Calculated properties

DFT-r2SCAN predicts that EuIrAgH6 (F-43m) has a net magnetization of 0.78 Bohr magnetons per atom.

r²SCAN+rVV10 predicts that BaSbCl (P21/m) has a Sb–Sb nearest-neighbor distance of 2.91 Å and a minimum barium–chlorine bond distance d_min of 3.20 Å.

r²SCAN+rVV10 predicts that PtAu2F8 (P-1) has a CBM effective mass of 2.40 m_e.

r²SCAN+U predicts that Cu3Co3Te2O16 (P1) has a Te 5p electron count per atom (filled states) of 1.2, a mean energy of the filled tellurium 5p states measured from the valence band edge of -6.17 eV, an O 2p electron count per atom (filled states) of 4.9 and a mean energy of the filled oxygen 2p states measured from the valence band edge of -3.42 eV.

DFT-r2SCAN gives Li3Cu2F7 (Cmc21) a CBM effective mass of 19.00 m_e.

DFT-r2SCAN gives SrCu5 (F-43m) a principal EFG component V_zz at the Sr site of 0.00 ×10²¹ V/m².

DFT-r2SCAN predicts that K5Pr4Si4O16F (I-4) has an E(VB) − E(VB−1) of 0.00 eV.

DFT-r2SCAN gives Mg8RhGa2 (C2/m) a formation energy per atom of -0.20 eV per atom.

DFT-r2SCAN predicts that Na2Cu2MnTe4 (C2/m) has a Cu 3d electron count per atom (filled states) of 9.8, a Cu 3d-band center vs. E_F (occupied states) of -2.57 eV, a Mn 3d electron count per atom (filled states) of 5.4, a Mn 3d-band center vs. E_F (occupied states) of -3.38 eV, a Te 5s electron count per atom (filled states) of 1.8 and a Te 5s-band center vs. E_F (occupied states) of -11.16 eV.

DFT-r2SCAN predicts that Sc2Mg3Ag4 (P-3m1) has a ⟨V_Bader⟩(Sc) of 12.6 Å^3, a ⟨V_Bader⟩(Mg) of 7.6 Å^3 and a ⟨V_Bader⟩(Ag) of 31.5 Å^3.

r²SCAN+rVV10 gives C24H16FeN10Se2 (P-1) a mean Bader charge on iron atoms of 1.36 e, a mean Bader charge on carbon atoms of 0.24 e, a mean Bader charge on nitrogen atoms of -0.87 e, a mean Bader charge on hydrogen atoms of 0.10 e and a mean Bader charge on selenium atoms of -0.04 e.

r²SCAN+rVV10 predicts that the 99Ru Mössbauer resonance in TaRuS4 (Amm2) has an isomer shift at Ru nuclei with respect to a metallic Ru absorber of -0.43 mm/s, an eQV_zz(Ru) of 0.15 mm/s, a principal EFG component V_zz at the Ru site of 1.88 ×10²¹ V/m² and an EFG asymmetry (Ru) of 0.99.